Simulation summary

Crystal & Symmetry & Case & Method & Remark & Ionization energy [eV] \\
\hline
Au2O3 & Fdd2 & (010) surface, 9.6 Å film & LDA & - & 6.91 \\
ordered MoS₀.₅Se₁.₅ & Cm & freestanding sheet, 2-layer-thick film & HSE06@PBE & doubtful & 4.98 \\
CdHgZnSe₃(112̄0) & P3m1 & 6.3 Å slab & PBEsol & - & 5.54 \\
TaAs(100) & I4₁md & 3.4 Å slab & PBE & - & 4.90 \\
1T-HfS₂ & - & freestanding sheet, 2-layer-thick film & HSE06@PBE & - & 6.87 \\
HfZrN₂Cl₂ & R3m & freestanding sheet, 1 ML & PBEsol & doubtful & 6.86 \\
antifluorite K₂S(111) & - & 8.5 Å slab & HSE06@PBE & - & 3.94 \\
PtSeTe(112̄0) & P3m1 & 3.9 Å slab & PBEsol & doubtful & 4.35 \\